With ωB97M(2)//PBE0-D3(BJ), we obtain for the gas-phase reaction Ru(C6H6)(chd) → Ru(C6H6) + chd (chd: 1,3-cyclohexadiene) (remark: not checked against measurements; far from the other functionals) an enthalpy of reaction at 298 K of 397.0 kJ/mol.

Calculations on P on Si's site next to S on O's site in α-quartz SiO2 (P3221) (charge +1, atom: O with 1 P at 1.53 Å and 1 Si at 1.69 Å, 1.5 Å from the defect) with DFT-r2SCAN yield an O Bader charge q (ground state) of -1.57 e and a defect-induced change in the Bader charge on oxygen of 0.05 e.

With r²SCAN+rVV10, we obtain for one Ti atom on free-standing monolayer 1H-MoS2 with one Mo vacancy (where it lands, in a periodic sheet of 80 atoms) a HOMO level, with the atom-side vacuum level as zero of -6.05 eV and a bottom empty electronic level, measured from the vacuum level on the side where the atom sits of -5.76 eV.

With r²SCAN+rVV10, we obtain for the reaction Ca* + Al(CH3)3(g) → [1 Al in Ca's place, with 1 CH3 adsorbed]* + Ca(CH3)2(g) at a top Ca atom (originally bonded to 5 O) on clean CaO(100) (A = 1.37 nm² per surface cell) (remark: not checked against measurements) a reaction energy ΔE of the surface conversion of 2.73 eV.